[r2SCAN+rVV10] chlorinated monoclinic HfO2(-111) slab with a terminal Cl density of 2.3 nm⁻² and a bridging Cl density of 6.9 nm⁻², tetrakis(tert-butoxo)hafnium adsorbed, in-plane cell area 1.31 nm² (remark: includes the strain of a crowded layer): shortest H–Cl distance between the molecule and the surface (H in the molecule, Cl in the surface) = 2.81 Å, adsorbate net charge from Bader analysis = 0.01 e
[transition-state theory on r2SCAN+rVV10] bare W(110), reaction Hf(NMe2)4 → C8H23HfN4* + H* (by C-H scission; Hf(NMe2)4 = tetrakis(dimethylamido)hafnium) at a full inhibitor layer of imidazole (bound by imidazole → C3H3N2* + ½ H2; 6.1 per nm²), less one molecule per cell,, 1.48 nm² cell, gas at 10 Pa (remark: not checked against measurements; the inhibitors move aside, over an unknown barrier; with estimated vibrations): log10 of the first-order pre-exponential factor for reaction of the adsorbed species in s⁻¹ at 250 °C = 8.5, log10(k/s⁻¹) from the adsorbed state at 250 °C = -6.6
[transition-state theory on rev-vdW-DF2//r2SCAN+rVV10] product state of O-H* + Ru(cymene)(chd) → O-Ru(cymene)(chd·H)* on amorphous SiO2 with 4.1 OH per nm², H2 adsorbed, in-plane cell area 1.45 nm² (remark: not checked against measurements; one patch of a glass that a learned potential made; the precursor's own reaction is doubtful; the slab has a lower form): Arrhenius Ea for molecular desorption at 250 °C = 0.04 eV, lg(k_des/s⁻¹), molecular desorption, T = 150 °C = 11.5, lg(k_des/s⁻¹), molecular desorption, T = 250 °C = 11.7, lg(k_des/s⁻¹), molecular desorption, T = 350 °C = 11.7, lg(k_des/s⁻¹), molecular desorption, T = 450 °C = 11.7
[transition-state theory on rev-vdW-DF2//r2SCAN+rVV10] bare Ru(0001), bis(ethylcyclopentadienyl)ruthenium adsorbed on a full inhibitor layer of phenylphosphonic acid (bound by PhPO3H2 → PC6H6O3* + ½ H2; 1.9 per nm²), less one molecule per cell,, 1.57 nm² cell, gas at 10 Pa (remark: not checked against measurements; with estimated vibrations): log₁₀ of the equilibrium fractional surface coverage of the undissociated molecule at 250 °C, reactions excluded = -1.7
[optB88-vdW//r2SCAN+rVV10] a-Si3N4 with 4.3 NH2/nm² and 4.3 NH/nm², reaction [C8H18O3P]* + Mo(CO)6 → [C8H18O3P]Mo(CO)5* + CO at a full inhibitor layer of octylphosphonic acid (bound by OctPO3H2 + NH2* → PC8H18O3* + NH3; 4.3 per nm²), less one molecule per cell,, in-plane cell area 1.16 nm² (remark: not checked against measurements; its edge-sharing tetrahedra may be unusually reactive; one patch of a glass that a learned potential made; the reference layer relaxed to a lower form; the slab has a lower form): transition-state level, with the zero of energy at the separated reactants = 1.26 eV, energy barrier with respect to the adsorbed state = 1.93 eV, reaction energy to the adsorbed products, relative to the separated reactants = 0.57 eV, E(separated products) − E(separated reactants) = 0.58 eV
[transition-state theory on ωB97M-V//r2SCAN+rVV10] hydroxylated monoclinic ZrO2 (-111) surface, 4.5 bridging OH/nm², with the reaction product of O-H* + MoOF4 → O-MoOF3* + HF, reaction MoOF3* + H2 → MoHOF2* + HF, 1.33 nm² surface unit cell, gas-phase pressure of 10 Pa (remark: not checked against measurements; includes a rearrangement of the surface; the saddle may be that of another motion): kB T² d ln k/dT for the reaction from the adsorbed state at 250 °C = 1.31 eV, log10(k/s⁻¹) from the adsorbed state at 250 °C = -0.3
[optB88-vdW//r2SCAN+rVV10] clean (111) facet of Cu, reaction Mo(C6H6)2 → C12H11Mo* + H* (by C-H scission), in-plane cell area 0.88 nm² (remark: not checked against measurements; a structure isn't fully relaxed): energy of the adsorbed products relative to the separated reactants, with surface annealing = -0.93 eV
[optB88-vdW//r2SCAN+rVV10] a-Al2O3 with a surface OH coverage of 7.2 per nm², reaction GeCl4 → GeCl3* + Cl* (with one of the surface's OH pulled off it and onto the Ge, so that the unit has no bond to the surface), in-plane cell area 1.11 nm² (remark: r2SCAN+rVV10 missed its lab check on barriers; a lower path may exist; includes a surface proton's move; one patch of a glass that a learned potential made; the saddle may be that of another motion; the slab has a lower form): energy barrier with respect to the adsorbed state = 0.89 eV
[transition-state theory on r2SCAN+rVV10] clean TiN(100), H2 adsorbed on a full inhibitor layer of ethanethiol (bound by EtSH → C2H5S* + ½ H2; 5.0 per nm²), 1.78 nm² surface unit cell, gas-phase pressure of 10 Pa (remark: this method missed its lab check on layers' densities and losses): log₁₀ of the equilibrium fractional surface coverage of the undissociated molecule at 250 °C, reactions excluded = -9.9
[rev-vdW-DF2//r2SCAN+rVV10] native oxide of molybdenum, modeled as amorphous MoO3 with 4.1 OH per nm², reaction [C4H10O3P]* + Ru(tmm)(CO)3 → [C4H10O3P]Ru(tmm)(CO)2* + CO (Ru(tmm)(CO)3 = tricarbonyl(trimethylenemethane)ruthenium) at a full inhibitor layer of butylphosphonic acid (bound by BuPO3H2 + OH* → PC4H10O3* + H2O; 3.4 per nm²), in-plane cell area 1.46 nm² (remark: not checked against measurements; an unconfirmed saddle; one patch of a glass that a learned potential made): transition-state level, with the zero of energy at the separated reactants = 1.42 eV, energy barrier with respect to the adsorbed state = 1.91 eV
[rev-vdW-DF2//r2SCAN+rVV10] clean (110) facet of Mo, reaction Ru(cymene)(chd) → C16H21Ru* + H* (by C-H scission; Ru(cymene)(chd) = (1,3-cyclohexadiene)(p-cymene)ruthenium), in-plane cell area 1.12 nm² (remark: not checked against measurements): reaction energy to the adsorbed products, relative to the separated reactants = -3.46 eV